DFT (LDA) gives a neutral silicon interstitial (Si_{i}) in ordered Sn0.2Si0.8C (P3m1, #156) (30-atom simulation cell, with respect to the elemental phases) (remark: doubtful: it includes the strain energy of another functional's geometry) a defect formation energy of 5.64 eV. PBE+D3(BJ) predicts that a neutral tellurium monovacancy (VTe) (site 3 of 3) in ordered ZrSe0.5Te1.5 (P3m1, #156) (24-atom simulation cell, with respect to the elemental phases) has a defect formation energy of 3.14 eV. PET-OMat-S (machine-learned potential) gives a neutral Si vacancy (next to 5 Si and 5 W) in W2MoSi6 (C2/m) (27-atom cell, from the pure elements) a defect formation energy of 2.29 eV. DFT-PBE predicts that a neutral lattice vacancy (VSi) (site 4 of 4) in Si (elemental silicon) (P-1, #2) (32-atom simulation cell, with respect to the elemental phases) (remark: doubtful: it includes the strain energy of another functional's geometry) has a defect formation energy of 2.50 eV. SevenNet-l3i5 (machine-learned potential) gives a neutral Zn-on-Mg antisite in MgZnO2 (R3m) (under +3% of biaxial strain in the (0001) plane ({111} on the underlying cubic axes), 28-atom cell, from the pure elements) a defect formation energy of 2.34 eV. DFT-r2SCAN predicts that neutral antisite aluminum on the zirconium sublattice (AlZr) in aluminum zirconium carbide Al4Zr2C5 (R-3m, #166) (44-atom simulation cell, with respect to the elemental phases) has a defect formation energy of 3.68 eV. SevenNet-l3i5 (machine-learned potential) gives a neutral interstitial hydrogen atom (H_{i}) in NaGaO2 (sodium metagallate) (R-3m, #166) (28-atom simulation cell, with respect to the elemental phases) a defect formation energy of 1.63 eV. DFT-PBEsol predicts that neutral antisite phosphorus on the aluminum sublattice (PAl) in Al2NP (R-3m, #166) (28-atom simulation cell, with respect to the elemental phases) has a defect formation energy of 0.35 eV. DFT-PBE gives a neutral hafnium monovacancy (VHf) in barium hafnium iron silicide BaHfFe2Si2 (P4mm, #99) (24-atom simulation cell, with respect to the elemental phases) a defect formation energy of 2.19 eV. DFT-PBE predicts that a neutral Ga vacancy in a sheet of NiGa2S4 (28-atom cell, from the pure elements) has a defect formation energy of 2.71 eV. DFT-r2SCAN gives a neutral O vacancy (next to 2 Al and 1 Sc) in Sc2GaAlO6 (Cm) (30-atom cell, from the pure elements) a defect formation energy of 6.24 eV. PET-OMat-S (machine-learned potential) gives a neutral tellurium monovacancy (VTe) (next to 3 Ge and 3 Sb) in GeBiSbTe4 (R3m, #160) (28-atom simulation cell, with respect to the elemental phases) (remark: doubtful: it includes the strain energy of another functional's geometry) a defect formation energy of 1.30 eV.